DFT results

Q: What does WC give for LaIn3Bi2 (001) in C2/c (film 4.6 angstroms in thickness)?
A: The EA is 4.0 eV.

Task: estimate the r²SCAN+D3(BJ)-ATM result for RbSr2TaO5 (010) in Immm (film 6.2 angstroms in thickness).
Answer: EA 2.2 eV

Task: estimate the HLE16 result for KBiSe2 (11-20) in R3m (film 8.4 angstroms in thickness).
Answer: EA 3.2 eV

Task: estimate the PBEsol result for Cd3Zn2S2Te3 (11-20) in R3m (film 4.3 angstroms in thickness).
Answer: EA 3.4 eV

Task: estimate the r²SCAN result for YInSnBr6 (11-20) in P312 (film 11.1 angstroms in thickness).
Answer: EA 3.1 eV

Q: What does PBEsol give for Li3Ba2NbN4 (001) in C2/c (film 14.3 angstroms in thickness)?
A: The EA is 1.3 eV.

Task: estimate the LDA result for Ba2Sn3O8 (110) in C2/m (film 5.7 angstroms in thickness).
Answer: EA 3.1 eV

Q: What does PBEsol give for a neutral S-on-Bi antisite (3-fold site) in a sheet of Bi2Sb2S3Se3 (30-atom cell) (remark: doubtful: it relaxed to a cell whose proportions differ from the given one's by over 8%)?
A: The EA is 5.3 eV.

Q: What does N12-SX give for the (010) surface of Ir2S3 in Pbcn (12.0 Å film)?
A: The EA is 4.9 eV.

Q: What does HSE06 give for a sheet of SnHgSe2 in R3m (1 layer thick) (remark: doubtful)?
A: The EA is 4.3 eV.

Task: estimate the HSE06 result for Ca2CdO3 (001) in Immm (film 15.0 angstroms in thickness).
Answer: EA 1.5 eV

Q: What does HSE06+D3(BJ) give for a sheet of SbSeO in C2 (4 layers)?
A: The EA is 3.6 eV.

Task: estimate the HISS+SOC result for InGa4As5 (100) in I-4m2 (film 8.1 angstroms in thickness).
Answer: EA 3.7 eV

Q: What does HSE12s give for the (110) surface of Rb2KOCl in Cmcm (15.8 Å film)?
A: The EA is 1.0 eV.

Q: What does mTASK give for CaBe2P2 (11-20) in P-3m1 (film 9.3 angstroms in thickness)?
A: The EA is 1.7 eV.

Q: What does HSEsol give for the (010) surface of LiMnF4 in P21/c (7.0 Å film)?
A: The EA is 5.1 eV.

Task: estimate the LDA result for Cd2HgSSe2 (11-20) in P3m1 (film 10.6 angstroms in thickness).
Answer: EA 4.7 eV

Task: estimate the r²SCAN result for the (10-11) surface of Na2ThAs2 in P-3m1 (17.2 Å film).
Answer: EA 4.1 eV

Q: What does PBEsol give for the (100) surface of Cd5S3Se2 in Imm2 (8.4 Å film)?
A: The EA is 4.3 eV.

Q: What does PBEsol give for KZnP (11-20) in P-6m2 (film 6.0 angstroms in thickness)?
A: The EA is 2.8 eV.

Q: What does TASK give for the (001) surface of CsO3 in P21/c (7.7 Å film) (remark: doubtful: the cells may differ in a second way, such as a distortion that only some of them made, so their differences needn't come from the stated change)?
A: The EA is 3.1 eV.

Q: What does HSE06 give for the (010) surface of Lu2ZrO5 in Cmcm (10.9 Å film)?
A: The EA is 3.0 eV.

Task: estimate the HSE06 result for silver aluminium oxide (110) in I-42d (film 10.5 angstroms in thickness).
Answer: EA 4.3 eV

Task: estimate the LDA result for dipotassium peroxide (110) in Cmce (film 7.2 angstroms in thickness).
Answer: EA 1.2 eV